Calculated properties

1. HoMoO4Cl in C2/m, (110) surface: DFT-r2SCAN surface energy per unit area 0.5 J/m^2
2. BiW2S4Cl2F(01-1) surface in P1, #1: DFT-r2SCAN (remark: perhaps lowered by a distortion) surface energy per unit area 0.9 J/m^2
3. WZnGa2 in I4/mmm, #139: r²SCAN+rVV10 atomic volume 14 Å3/atom
4. Na6LiAl3Ge2O12 in Pc, #7: DFT-r2SCAN rigidity modulus 36 GPa, E 93 GPa